Simulation summary

When Cu2LaSb2S2O4 [Fmmm, #69] is calculated with r²SCAN+rVV10, the cell length a is 5.391 Å, the cell length b is 5.400 Å and the c-axis lattice parameter is 23.81 Å.
We ran r²SCAN on InSrP [Pnma, #62] and found that its cell length a is 7.487 Å, its cell length b is 4.800 Å, its c-axis lattice parameter is 9.271 Å, its crystallographic density Dx is 4.653 g cm⁻³, its mean NN distance is 2.757 Å and its separation of the closest pair of atoms is 2.585 Å.
We ran r²SCAN on Al substituting for Sn in BaAg2SnSe3Te [P1] (1 in 4) and found that its cell length a is 6.707 Å, its cell length b is 6.667 Å, its c-axis lattice parameter is 6.834 Å, its ⟨dNN⟩ (dopant site, 4-fold coordination) is 2.456 Å and its ΔV/V (per-atom volumes) is -2.814 %.
We ran r²SCAN on Zr3Lu4O12 [P-1, #2] and found that its cell length a is 6.267 Å, its cell length b is 6.287 Å and its c-axis lattice parameter is 6.433 Å.
When a (100) slab of Sn3ScMg2 (about 9 Å thick ({110} on the underlying tetragonal axes)) is calculated with GGA-PBEsol, the cell length a is 4.190 Å, the cell length b is 14.35 Å, the mean NN distance is 3.063 Å and the vertical height h between the lowest and highest atoms is 7.024 Å.
We ran r²SCAN on InAgTe2 [P21, #4] and found that its cell length a is 7.903 Å, its cell length b is 7.548 Å, its c-axis lattice parameter is 9.187 Å, its crystallographic density Dx is 5.792 g cm⁻³, its mean NN distance is 2.774 Å and its ∠(a, c) of the conventional cell is 90.19 deg. When InAgTe2 (chalcopyrite, I-42d) is measured, the density is 6.12 g/cm³ (X-ray).
We ran r²SCAN on ordered Ga0.5Al0.5As [Imm2, #44] and found that its cell length a is 3.728 Å, its cell length b is 12.18 Å, its c-axis lattice parameter is 6.580 Å, its crystallographic density Dx is 5.483 g cm⁻³, its mean NN distance is 2.632 Å and its separation of the closest pair of atoms is 2.628 Å.
We ran r²SCAN on Si substituting for As in Ba2As [Pnma] (1 in 8) and found that its cell length a is 8.221 Å, its cell length b is 5.060 Å, its c-axis lattice parameter is 10.74 Å, its ⟨dNN⟩ (dopant site, 9-fold coordination) is 3.531 Å and its ΔV/V (per-atom volumes) is 0.687 %.
When Zn_Hg in HgAg2I4 [I-42m, #121] (1 in 8) is calculated with HSE, the cell length a is 6.611 Å, the c-axis lattice parameter is 12.74 Å, the ⟨dNN⟩ (dopant site, 4-fold coordination) is 2.644 Å and the ΔV/V (per-atom volumes) is -0.431 %.
We ran HSE on K8Sc4In4PO15 [Cm] and found that its cell length a is 11.49 Å, its cell length b is 13.16 Å and its c-axis lattice parameter is 7.328 Å.
We ran HSE on Te substituting for S in GaPSSe3 [P1] (1 in 6) and found that its cell length a is 5.866 Å, its cell length b is 5.930 Å, its c-axis lattice parameter is 6.187 Å, its ⟨dNN⟩ (dopant site, 2-fold coordination) is 2.516 Å and its ΔV/V (per-atom volumes) is 1.897 %.
We ran r²SCAN on Be_Mg (4-fold site) in Nb6Mg3O11 [P-3m1, #164] (1 in 9) and found that its cell length a is 6.021 Å, its c-axis lattice parameter is 7.430 Å, its ⟨dNN⟩ (dopant site, 4-fold coordination) is 1.790 Å and its ΔV/V (per-atom volumes) is -1.412 %.
We ran r²SCAN on Cd_Cu in ZnCuNiTi [F-43m, #216] (1 in 8) and found that its cell length a is 5.917 Å, its ⟨dNN⟩ (dopant site, 8-fold coordination) is 2.659 Å and its ΔV/V (per-atom volumes) is 2.121 %.
When Al_Pt in beta-PtO2 (1 in 8) is calculated with r²SCAN, the cell length a is 4.561 Å, the cell length b is 4.443 Å, the c-axis lattice parameter is 3.114 Å, the ⟨dNN⟩ (dopant site, 6-fold coordination) is 1.911 Å and the ΔV/V (per-atom volumes) is -1.857 %.
We ran HSE on Cs2NH5 [Cm] and found that its cell length a is 10.41 Å, its cell length b is 4.474 Å and its c-axis lattice parameter is 7.402 Å.
When Ti2HfN3 [C2/m, #12] is calculated with r²SCAN, the cell length a is 9.715 Å, the cell length b is 4.348 Å, the c-axis lattice parameter is 6.160 Å, the crystallographic density Dx is 8.496 g cm⁻³, the mean NN distance is 2.119 Å and the ∠(a, c) of the conventional cell is 108.2 deg.
When substitutional vanadium on the Ta site (4-fold site) in ordered Ta5Ge2.5Si0.5 [F222, #22] (1 in 20) is calculated with r²SCAN, the cell length a is 9.292 Å, the cell length b is 9.297 Å, the c-axis lattice parameter is 12.04 Å, the ⟨dNN⟩ (dopant site, 4-fold coordination) is 2.486 Å and the ΔV/V (per-atom volumes) is -0.871 %.
When YPtNi [P31m] is calculated with GGA-PBEsol, the cell length a is 6.774 Å and the c-axis lattice parameter is 3.857 Å.
When Mo6Ta5Zr [Immm, #71] is calculated with r²SCAN, the cell length a is 4.570 Å, the cell length b is 6.475 Å, the c-axis lattice parameter is 13.71 Å, the crystallographic density Dx is 12.87 g cm⁻³, the mean NN distance is 2.771 Å and the separation of the closest pair of atoms is 2.754 Å.
We ran r²SCAN on Cl_F in AgScRb2F6 [I4/mmm, #139] (1 in 18) and found that its cell length a is 6.368 Å, its c-axis lattice parameter is 8.794 Å, its avg. dopant–NN distance is 2.441 Å and its ΔV/V (per-atom volumes) is 3.825 %.
When Sr_Ba (site 2 of 2) in Sn2HfBa3O9 [P-3m1, #164] (1 in 9) is calculated with r²SCAN, the cell length a is 5.852 Å, the c-axis lattice parameter is 7.169 Å, the ⟨dNN⟩ (dopant site, 12-fold coordination) is 2.896 Å and the ΔV/V (per-atom volumes) is -0.534 %.
When MnCaF6 [C2/m, #12] is calculated with HSE, the cell length a is 9.715 Å, the cell length b is 5.732 Å, the c-axis lattice parameter is 5.615 Å, the crystallographic density Dx is 2.717 g cm⁻³, the mean NN distance is 1.856 Å and the ∠(a, c) of the conventional cell is 125.2 deg. In experiments on MnCaF6 (LiSbF6 type, R-3), the density is 3.07 g/cm³ (powder, X-ray density).
We ran r²SCAN on Ti3SnN [Cmcm] and found that its cell length a is 3.120 Å, its cell length b is 11.37 Å and its c-axis lattice parameter is 8.429 Å.
We ran r²SCAN on Cu2Au5 [C2/c, #15] and found that its cell length a is 12.82 Å, its cell length b is 4.771 Å, its c-axis lattice parameter is 7.333 Å, its crystallographic density Dx is 16.50 g cm⁻³, its mean NN distance is 2.712 Å and its ∠(a, c) of the conventional cell is 93.85 deg.
We ran r²SCAN on Ti_Bi in MoBi2O6 [P42/mnm, #136] (1 in 8) and found that its cell length a is 4.974 Å, its c-axis lattice parameter is 10.20 Å, its ⟨dNN⟩ (dopant site, 6-fold coordination) is 2.033 Å and its ΔV/V (per-atom volumes) is -3.094 %.
We ran r²SCAN+D3(BJ) on Se substituting for Te in V2Te [P4/nmm] (1 in 8) and found that its cell length a is 3.199 Å, its c-axis lattice parameter is 10.35 Å, its ⟨dNN⟩ (dopant site, 9-fold coordination) is 2.842 Å and its ΔV/V (per-atom volumes) is -1.062 %.
When Zr_Sr in Pd6Sr2Ge3 [P31m, #157] (1 in 6) is calculated with r²SCAN, the cell length a is 7.462 Å, the c-axis lattice parameter is 4.345 Å, the ⟨dNN⟩ (dopant site, 15-fold coordination) is 3.198 Å and the ΔV/V (per-atom volumes) is -2.171 %.
We ran r²SCAN on Al substituting for Si in NiSi [Pmmn] (25% Al) and found that its cell length a is 2.898 Å, its cell length b is 3.323 Å, its c-axis lattice parameter is 4.763 Å, its ⟨dNN⟩ (dopant site, 6-fold coordination) is 2.401 Å and its ΔV/V (per-atom volumes) is 1.430 %.
We ran r²SCAN on Mg_Na in InNaRb2F6 [Fm-3m, #225] (1 in 4) and found that its cell length a is 8.623 Å, its ⟨dNN⟩ (dopant site, 6-fold coordination) is 2.062 Å and its ΔV/V (per-atom volumes) is -1.214 %.
When S_Te in ordered Hg0.5Zn0.5Se0.75Te0.25 [R3m, #160] (1 in 4) is calculated with r²SCAN, the cell length a is 4.207 Å, the c-axis lattice parameter is 41.92 Å, the ⟨dNN⟩ (dopant site, 4-fold coordination) is 2.563 Å and the ΔV/V (per-atom volumes) is -2.205 %.
We ran GGA-PBEsol on P_O (3-fold site) in Mn5O8 [R-3m, #166] (1 in 16) and found that its cell length a is 5.793 Å, its c-axis lattice parameter is 14.30 Å, its ⟨dNN⟩ (dopant site, 3-fold coordination) is 2.288 Å and its ΔV/V (per-atom volumes) is 4.045 %.
We ran GGA-PBEsol on Si_As (next to 1 As, 2 Co and 1 Fe) in CoFeAs4 [P2/m, #10] (1 in 16) and found that its cell length a is 5.205 Å, its cell length b is 2.875 Å, its c-axis lattice parameter is 5.876 Å, its ⟨dNN⟩ (dopant site, 4-fold coordination) is 2.354 Å and its ΔV/V (per-atom volumes) is -1.016 %.